the gas-phase protolysis Ir(Me-amd)(CO)2 + HCOOH → Ir(HCOO)(CO)2 + HMe-amd, HMe-amd: N,N'-dimethylacetamidine, Me-amd: N,N'-dimethylacetamidinate by ωB97X-D3(BJ) => entropy of activation at 298 K with respect to the free reactants (singlet channel, 1 bar standard state) -197.3 J/(mol K), ZPE(TS) − ΣZPE(isolated reactants) for the singlet path 3.0 kJ mol⁻¹
GeH(OH)3 + H2O → Ge(OH)4 + H2 (gas-phase protonolysis) by ωB97X-D3(BJ) => entropy of activation at 298 K with respect to the free reactants (singlet channel, 1 bar standard state) -168.3 J/(mol K), ZPE(TS) − ΣZPE(isolated reactants) for the singlet path 0.0 kJ mol⁻¹
gas-phase protolysis Ti(N(CH3)2)2Cl2 + CH3OH → Ti(N(CH3)2)(CH3O)Cl2 + HN(CH3)2 by ωB97X-D3(BJ) => entropy of activation at 298 K with respect to the free reactants (singlet channel, 1 bar standard state) -184.8 J/(mol K), ZPE(TS) − ΣZPE(isolated reactants) for the singlet path -2.5 kJ mol⁻¹
MoOCl3 + SiH2Cl2 → MoH(O)Cl2 + SiHCl3 (gas-phase ligand exchange) by ωB97X-D3(BJ) => doublet TS entropy relative to isolated reactants (T = 298 K, p = 1 bar) -190.8 J/(mol K), zero-point vibrational energy contribution to the enthalpy of activation from separated reactants along the doublet path 5.6 kJ mol⁻¹
MoF6 + GeH4 → MoHF5 + GeH3F (gas-phase ligand exchange) by ωB97X-D3(BJ) => entropy of activation at 298 K with respect to the free reactants (singlet channel, 1 bar standard state) -134.3 J/(mol K), ZPE(TS) − ΣZPE(isolated reactants) for the singlet path 9.5 kJ mol⁻¹
gas-phase protolysis of the aluminum complex Al(CH3CH(CH3)O)(CH3)(OH) by H2O to give Al(CH3CH(CH3)O)(OH)2 + CH4 by ωB97X-D3(BJ) => entropy of activation at 298 K with respect to the free reactants (singlet channel, 1 bar standard state) -157.2 J/(mol K), ZPE(TS) − ΣZPE(isolated reactants) for the singlet path -0.4 kJ mol⁻¹
SiH(CH3)3 + SiHCl → CH3SiH(CH3)SiHClCH3 (insertion, gas phase) by ωB97X-D3(BJ) => entropy of activation at 298 K with respect to the free reactants (singlet channel, 1 bar standard state) -174.0 J/(mol K), ZPE(TS) − ΣZPE(isolated reactants) for the singlet path 7.8 kJ mol⁻¹
WOF4 + SiH(CH3)3 → WH(O)F3 + SiF(CH3)3 (gas-phase ligand exchange) by ωB97X-D3(BJ) => entropy of activation at 298 K with respect to the free reactants (singlet channel, 1 bar standard state) -171.2 J/(mol K), ZPE(TS) − ΣZPE(isolated reactants) for the singlet path 4.4 kJ mol⁻¹